Formula & System & Method & Remark & Result \\
\hline
free-standing (111) slab of polar orthorhombic (Pca21) ZrO2 with 3 cation layers & polar axis c, with 4 H2O taken up on each face and 1 × (H⁺ taken off on the positive face and H⁺ added on the negative face) per 46 Å² cell & r²SCAN+rVV10 & not checked against measurements & average bond distance in metal layer 1 counting from the positively polarised surface 2.154 angstrom; average bond distance in metal layer 2 counting from the positively polarised surface 2.147 angstrom; average bond distance in metal layer 3 counting from the positively polarised surface 2.147 angstrom \\
a free-standing (001) film of 2 cation layers cut from polar orthorhombic (Pca21) HfO2 & polar axis c, in-plane lattice relaxed, with areas as cut, bare, faces named by its polarization as cut & r²SCAN+rVV10 & not checked against measurements; the film left that phase as it relaxed, and what it became depends on the search & average bond distance in metal layer 1 counting from the positively polarised surface 2.043 angstrom; average bond distance in metal layer 2 counting from the positively polarised surface 2.043 angstrom \\
unsupported (001) nanosheet comprising 4 cationic layers of t-Hf0.5Zr0.5O2 (P42/nmc) & indexed on a 3.6 × 3.6 × 5.2 Å cell, Hf and Zr in alternate planes, in-plane lattice relaxed, with areas as cut, bare & r²SCAN+rVV10 & not checked against measurements; the film left that phase as it relaxed, and what it became depends on the search & average bond length in cation layer 1 from the surface (averaged over both surfaces) 2.066 angstrom; average bond length in cation layer 2 from the surface (averaged over both surfaces) 2.117 angstrom \\